| Formula | Space group | Method | Remark | Highest zone-center phonon frequency [cm⁻¹] |
|---|---|---|---|---|
| TaSiCSn | P3m1 | PET-MAD-S 1.6 (machine-learned potential) | without LO-TO splitting | 911 |